[DFT (r2SCAN)] orthorhombic CuBa3 in Cmmm, orthorhombic: density of states within about 0.2 eV of the Fermi level = 1.352 states/eV per atom, mean Fermi velocity = 2.189 10⁵ m/s
[DFT-LDA] trigonal AlYSi2 in P-3m1, trigonal: density of states within about 0.2 eV of the Fermi level = 0.269 states/eV per atom
[hybrid DFT (HSE06)] tetragonal AlMo2Ti3 in P4/mmm, tetragonal, at 12 GPa: density of states within about 0.2 eV of the Fermi level = 0.654 states/eV per atom
[DFT (PBEsol)] FeTe in Fm-3m (remark: not the ground state): density of states within about 0.2 eV of the Fermi level = 2.152 states/eV per atom, mean Fermi velocity = 2.253 10⁵ m/s, spin polarisation near the Fermi level = -77.68 %, largest spin moment on one atom = 2.658 μB; vs measured: FeTe (P4/nmm): ordered moment 2 μB (for Fe)
[HISS+SOC] NiAl in P213: density of states within about 0.2 eV of the Fermi level = 0.239 states/eV per atom
[WC] NaCl-type neptunium monophosphide: density of states within about 0.2 eV of the Fermi level = 3.228 states/eV per atom, mean Fermi velocity = 0.944 10⁵ m/s, spin polarisation near the Fermi level = 87.00 %, largest spin moment on one atom = 3.218 μB; vs measured: ordered moment 1.8 μB (NaCl type, for Np, smaller of two moments in 3+3- structure)
[TPSS] tetragonal Al3Ru2Nb in P4/mmm, tetragonal, +1.12% shear strain between [001] and [100]: density of states within about 0.2 eV of the Fermi level = 0.705 states/eV per atom
[AM05] tetragonal PtCo3 in I4/mmm, tetragonal, -4.5% uniaxial strain along [001]: density of states within about 0.2 eV of the Fermi level = 1.062 states/eV per atom, spin polarisation near the Fermi level = -71.03 %, largest spin moment on one atom = 1.835 μB
[DFT (r2SCAN)] tetragonal CdAuY4 in P4/mmm, tetragonal: density of states within about 0.2 eV of the Fermi level = 1.613 states/eV per atom, shear modulus (Hill average) = 24.54 GPa, Young's modulus (Hill average) = 64.15 GPa, elastic constant C11 = 87.38 GPa, elastic constant C12 = 35.56 GPa, elastic constant C13 = 47.01 GPa
[WC] Co5Ni3 in Cmmm: density of states within about 0.2 eV of the Fermi level = 1.091 states/eV per atom, spin polarisation near the Fermi level = -72.09 %, largest spin moment on one atom = 1.720 μB
[hybrid DFT (HSE06)] Zr2TaCu3 in P4/mmm (remark: doubtful: the cells may be in different spin or electronic states, so their differences needn't come from the stated change): density of states within about 0.2 eV of the Fermi level = 0.856 states/eV per atom
[DFT (PBEsol)] Ti5Pb in Cmmm, +1% biaxial strain in the (001) plane, other dimensions held: density of states within about 0.2 eV of the Fermi level = 1.270 states/eV per atom, energy relative to the unstrained cell = 2.494 meV/atom, mean in-plane stress, positive in tension = 2.312 GPa
[DFT (PBEsol)] trigonal Bi2ScHf3As2 in P3m1, trigonal: density of states within about 0.2 eV of the Fermi level = 0.500 states/eV per atom, shear modulus (Hill average) = 53.40 GPa, Young's modulus (Hill average) = 136.7 GPa, elastic constant C11 = 145.6 GPa, elastic constant C12 = 71.36 GPa, elastic constant C13 = 84.73 GPa
[DFT (PBEsol)] PbZnTe2 in R-3m: density of states within about 0.2 eV of the Fermi level = 0.224 states/eV per atom, mean Fermi velocity = 6.030 10⁵ m/s
[OFR2] Bi4Sb3Se in Pm: density of states within about 0.2 eV of the Fermi level = 0.526 states/eV per atom
[DFT-LDA] Fe5Al3 in Cmmm, +1.5% uniaxial strain along [001]: density of states within about 0.2 eV of the Fermi level = 0.928 states/eV per atom, spin polarisation near the Fermi level = -30.64 %, largest spin moment on one atom = 1.952 μB, energy relative to the unstrained cell = 2.602 meV/atom, uniaxial stress, positive in tension = 5.031 GPa
[DFT-LDA] NiAl3 in Pmmm, -2.4% biaxial strain in the (010) plane, other dimensions held: density of states within about 0.2 eV of the Fermi level = 0.396 states/eV per atom, mean Fermi velocity = 7.350 10⁵ m/s
[DFT (PBEsol)] orthorhombic GaPt2Sc3 in Immm, orthorhombic, -0.5% biaxial strain in the (010) plane: density of states within about 0.2 eV of the Fermi level = 0.548 states/eV per atom, energy relative to the unstrained cell = 0.521 meV/atom, mean in-plane stress, positive in tension = -0.744 GPa
[DFT (PBEsol)] NbW7 in P4/mmm, at 4 GPa: density of states within about 0.2 eV of the Fermi level = 0.373 states/eV per atom
[DFT (r2SCAN)] monoclinic Sn2AgNi3Sb in Cm, monoclinic, +3% biaxial strain in the (100) plane: density of states within about 0.2 eV of the Fermi level = 0.431 states/eV per atom, energy relative to the unstrained cell = 13.89 meV/atom, mean in-plane stress, positive in tension = 4.105 GPa
[optB88-vdW] rhombohedral Ta5C3Sb2 in R-3m, rhombohedral: density of states within about 0.2 eV of the Fermi level = 0.534 states/eV per atom
[hybrid DFT (HSE06)] orthorhombic PtCo5TaTi in Pmm2, orthorhombic: density of states within about 0.2 eV of the Fermi level = 0.336 states/eV per atom, shear modulus (Hill average) = 161.5 GPa, Young's modulus (Hill average) = 402.3 GPa, Poisson's ratio (Hill average) = 0.246, longitudinal speed of sound in a polycrystal = 6.193 km/s, transverse speed of sound in a polycrystal = 3.596 km/s
[DFT (PBEsol)] cubic rhodium germanide in F-43m, cubic: density of states within about 0.2 eV of the Fermi level = 0.387 states/eV per atom, mean Fermi velocity = 8.451 10⁵ m/s, energy relative to the Pnma structure = 620.0 meV/atom
[MS-B86bl] Nb4Ga3Al in Pmm2: density of states within about 0.2 eV of the Fermi level = 0.269 states/eV per atom
[DFT (PBEsol)] trigonal Ti2HfC2 in P3m1, trigonal: density of states within about 0.2 eV of the Fermi level = 0.367 states/eV per atom
[PBEsol+SOC] tetragonal Ni4Pd3Fe in I4/mmm, tetragonal: density of states within about 0.2 eV of the Fermi level = 1.014 states/eV per atom, largest spin moment on one atom = 2.966 μB, largest orbital moment on one atom, in size = 0.052 μB
[DFT-LDA] Ti6AlGaN2 in Amm2: density of states within about 0.2 eV of the Fermi level = 0.626 states/eV per atom
[DFT (PBEsol)] monoclinic IrTa9 in C2/m, monoclinic, -1% uniaxial strain along [010]: density of states within about 0.2 eV of the Fermi level = 0.918 states/eV per atom, energy relative to the unstrained cell = 1.087 meV/atom, uniaxial stress, positive in tension = -1.846 GPa
[OFR2] rhombohedral Nb2GeSe2 in R-3m, rhombohedral, -2.4% uniaxial strain along [1-100] (remark: doubtful: the average over energy may be far from the value at the Fermi level itself, and can even change the other way): density of states within about 0.2 eV of the Fermi level = 0.533 states/eV per atom
[SCAN+rVV10] rhombohedral TlAgO2 in R-3m, rhombohedral, +3.6% biaxial strain in the (11-20) plane: density of states within about 0.2 eV of the Fermi level = 0.198 states/eV per atom, mean Fermi velocity = 2.336 10⁵ m/s
[MS-PBEl] rhombohedral PtCuO3 in R-3, rhombohedral: density of states within about 0.2 eV of the Fermi level = 0.803 states/eV per atom
[hybrid DFT (HSE06)] trigonal Sn2PdNi2 in P3m1, trigonal: density of states within about 0.2 eV of the Fermi level = 0.316 states/eV per atom